Computed values

With DFT-PBEsol, we obtain for anatase TiO2 with 1 Ge for Ti in 8 formula units (stress-free, space group P-42m, the ideal anatase cell's axes a ≤ b, single domain at 0 K and fixed strain) (remark: the same calculation in r2SCAN+rVV10 missed its lab check) a permittivity between fields of ±1 MV/cm (along b) of 45.9, a polarization induced by 1 MV/cm (along b) of 3.97 μC/cm² and an energy density stored at 1 MV/cm (along b) of 1.96 J/cm³.
Calculations on perovskite CaTiO3 with 2 La for Ca and 2 Sc for Ti in 8 formula units (one quasi-random cell, stress-free, space group P1, pseudocubic axes a ≤ b ≤ c, single domain at 0 K and fixed strain) with r2SCAN+rVV10 with PBEsol's Born charges and ε∞ (remark: this method missed its lab check; the perovskite cell's tilts and polarity may come from its cation order; functionals disagree on how polar it is; seems to include a switch that may be irreversible; the cell is polar, so this may be a frozen ferroelectric's response; r2SCAN+rVV10 overestimates undoped CaTiO3's permittivity) yield a permittivity between fields of ±1 MV/cm (along a) of 176, a polarization induced by 1 MV/cm (along a, in the stiffer sense) of 10.11 μC/cm², an energy density stored at 1 MV/cm (along a, in the stiffer sense) of 4.01 J/cm³, a polarization induced by 1 MV/cm (along a, in the softer sense) of 20.80 μC/cm² and an energy density stored at 1 MV/cm (along a, in the softer sense) of 4.10 J/cm³.
With DFT-PBEsol, we obtain for a rutile TiO2 supercell (8 formula units) with 2 La and 1 Mo substituting for Ti atoms (lowest-energy configuration found, relaxed to zero stress, space group P1, ideal rutile axes with a ≤ b, single domain at 0 K and constant strain) (remark: the same calculation in r2SCAN+rVV10 missed its lab check; the rutile cell is partly reconstructed; the cell is polar, so this may be a frozen ferroelectric's response; undoped rutile TiO2 comes out much too soft) a permittivity between fields of ±1 MV/cm (along b) of 43.0, a polarization induced by 1 MV/cm (along b, in the stiffer sense) of 3.56 μC/cm², an energy density stored at 1 MV/cm (along b, in the stiffer sense) of 1.72 J/cm³, a polarization induced by 1 MV/cm (along b, in the softer sense) of 3.88 μC/cm² and an energy density stored at 1 MV/cm (along b, in the softer sense) of 1.93 J/cm³.
With r2SCAN+rVV10 with PBEsol's Born charges and ε∞, we obtain for perovskite (SrTiO3)_4 containing 1 Sr-site La and 1 Ti-site Al (-1% biaxially strained (001) film, most favorable arrangement found, P2 structure, a ≤ b in the pseudocubic setting, single-domain fixed-strain response at 0 K) (remark: this method missed its lab check; for one orientation of the dopants; omits the quantum motion that keeps real SrTiO3 non-polar) a permittivity between fields of ±1 MV/cm (normal to the film) of 66.2, a polarization induced by 1 MV/cm (normal to the film, in the stiffer sense) of 5.76 μC/cm² and an energy density stored at 1 MV/cm (normal to the film, in the stiffer sense) of 2.79 J/cm³.
With DFT (LDA), we obtain for LaLuO3 crystallized in a perovskite lattice (monodomain P21/m phase under +1% (001) epitaxial strain, pseudocubic axes chosen so that a ≤ b, 0 K, lattice vectors fixed) (remark: not checked against measurements) a permittivity between fields of ±1 MV/cm (normal to the film) of 26.1, a polarization induced by 1 MV/cm (normal to the film) of 2.22 μC/cm² and an energy density stored at 1 MV/cm (normal to the film) of 1.12 J/cm³.
With r2SCAN+rVV10 with PBEsol's Born charges and ε∞, we obtain for a (100)-oriented TiO2/ZrO2 superlattice in the rutile structure (5 and 1 cation planes in turn, stress-free, space group P2, the ideal rutile cell's axes, single domain at 0 K and fixed strain) (remark: this method missed its lab check; the rutile cell can't hold a distortion that may lower it; functionals disagree on how polar it is; the cell is polar, so this may be a frozen ferroelectric's response; undoped rutile TiO2 comes out much too soft) a permittivity between fields of ±1 MV/cm (normal to the layers) of 120, a polarization induced by 1 MV/cm (normal to the layers) of 10.55 μC/cm² and an energy density stored at 1 MV/cm (normal to the layers) of 5.31 J/cm³.
Calculations on the rutile phase of TiO2 ((111) film strained 50% of the way to the lattice of SnO2, space group Cc, the ideal rutile cell's axes a ≤ b, single domain at 0 K and fixed strain) with r2SCAN+rVV10 with PBEsol's Born charges and ε∞ (remark: this method missed its lab check; the cell is polar, so this may be a frozen ferroelectric's response; undoped rutile TiO2 comes out much too soft) yield a permittivity between fields of ±1 MV/cm (normal to the film) of 246, a polarization induced by 1 MV/cm (normal to the film, in the stiffer sense) of 18.04 μC/cm² and an energy density stored at 1 MV/cm (normal to the film, in the stiffer sense) of 8.18 J/cm³.
Calculations on Zr-doped rutile TiO2 (1 Zr replacing Ti in 8 formula units) ((110) film at -2% biaxial strain, space group Imm2, the ideal rutile cell's axes a ≤ b, single domain at 0 K and fixed strain) with DFT (LDA) (remark: the same calculation in r2SCAN+rVV10 missed its lab check; for one orientation of the dopants; the field probably drives it into or near another form; the cell is polar, so this may be a frozen ferroelectric's response; undoped rutile TiO2 comes out much too soft) yield a permittivity between fields of ±1 MV/cm (normal to the film) of 190, a polarization induced by 1 MV/cm (normal to the film, in the stiffer sense) of 13.11 μC/cm² and an energy density stored at 1 MV/cm (normal to the film, in the stiffer sense) of 7.53 J/cm³.